Compound	Case	Method	Remark	Result
bilayer of SnSSe (S-Sn-Se from the bottom) on SnSSe (Se-Sn-S from the bottom) sliding from AcB CaB to AcB AbC stacking	site order: bottom to top, uppercase = anion	rev-vdW-DF2	not checked against measurements; sensitive to the choice of valence shells	energy of a shear domain wall (Frenkel-Kontorova model) 0.788 eV/nm; energy of a tensile domain wall (Frenkel-Kontorova model) 1.280 eV/nm; width of a tensile domain wall (Frenkel-Kontorova model) 5.12 nm
W(110), with half a layer of O in threefold hollows (2×1)	surface O atom (bonded to 3 W, and to Mo of the adsorbate; 0.1 Å above the adsorbate-free surface's top heavy atom) beside reacted Mo(CO)6 (split into C5MoO5 (on O) and CO (on W)), coverage 0.88 per nm²	PBEsol ΔSCF on r²SCAN+rVV10 geometries	its lab check passed, but had no case like this; other products may be lower	core-level O 1s binding energy (from the Fermi level, calibrated to one measured line) 531.32 eV